Within PBE+D3, CaZn2P2 (P-3m1) (-1.5% biaxial strain in the (11-20) plane) is found to have a hole mass (harmonic mean over directions) of 0.231 m_e, an energy relative to the unstrained cell of 4.097 meV/atom and a mean in-plane stress, positive in tension of -2.428 GPa.
SnGe2SiO8 (P3, #143) (5 GPa) was studied in GGA-PBEsol, where its volume equals 16 Å³/atom.
Within SevenNet-0 (machine-learned potential), Ti3Ta3C4Si2 (P3m1, #156) (+1.5% equibiaxial strain in (10-10)) is found to have a volume of 13 Å³/atom.
Within r²SCAN, CdSnO3 (R32, #155) is found to have an elastic constant C33 of 221.1 GPa, an elastic constant C44 of 53.94 GPa, a Poisson's ratio (Hill average) of 0.350, a longitudinal speed of sound in a polycrystal of 5.692 km/s, a transverse speed of sound in a polycrystal of 2.733 km/s and an elastic Debye temperature of 390.2 K. Measurements on CdSnO3 (perovskite structure, Pnma) find a longitudinal speed of sound of 6.33 km/s (polycrystal) and a transverse speed of sound of 3.38 km/s (polycrystal).
TaWMoN3 (R3) (+0.75% biaxial strain in the (0001) plane) was studied in r²SCAN, where its volume equals 10 Å³/atom.
Within LDA, CaRuO2Se (P4/mmm, #123) is found to have a volume of 15 Å³/atom.
Mn2AsBr (P3m1, #156) was studied in revPBE, where its calculated band gap equals 0.0 eV.
Within MACE-MPA-0+D3(BJ) (machine-learned potential), Zn3Se2S (Cmc21, #36) is found to have an energy of formation of -0.7 eV/atom.
orthorhombic perovskite BaTiO3 (-0.75% equibiaxial strain in (010)) was studied in rigid-ion Morse (force field) (remark: doubtful), where its energy relative to the unstrained cell equals 1.602 meV/atom and its mean in-plane stress, positive in tension equals -2.697 GPa.
B2 RhAl was studied in revPBE, where its density of states within about 0.2 eV of the Fermi level equals 0.294 states/eV per atom, its mean Fermi velocity equals 5.415 10⁵ m/s, its shear modulus (Hill average) equals 88.72 GPa, its Young's modulus (Hill average) equals 230.1 GPa, its elastic constant C11 equals 279.4 GPa and its elastic constant C12 equals 143.0 GPa.
Within GGA-PBE, Zr3PtS8 (R-3m, #166) is found to have a bulk modulus of 38 GPa.
GeSSe (P3m1) was studied in PET-MAD-S 1.6+D3(BJ) (machine-learned potential), where its energy of formation equals -0.3 eV/atom.